Computed values

[transition-state theory on ωB97M-V//r2SCAN+rVV10] amorphous Si3N4 with 4.3 NH2 and 4.3 NH per nm², reaction [CH3O3S]* + HfCp(NMe2)3 → NMe2* + [CH3O3S]Hf(C5H5)(NMe2)2 (HfCp(NMe2)3 = (cyclopentadienyl)tris(dimethylamido)hafnium) at a full inhibitor layer of methanesulfonic acid (bound by MeSO3H + NH2* → CH3SO3* + NH3; 3.4 per nm²), 1.16 nm² cell, gas at 10 Pa (remark: not checked against measurements; from a constrained structure, not a true saddle; its edge-sharing tetrahedra may be unusually reactive; one patch of a glass that a learned potential made; the final products' energy is unknown; the slab has a lower form; with estimated vibrations): log10 of net reaction events per site per second at 150 °C, disregarding competing reactions = -41.4, log10 of net reaction events per site per second at 250 °C, disregarding competing reactions = -34.3, log10 of net reaction events per site per second at 350 °C, disregarding competing reactions = -29.5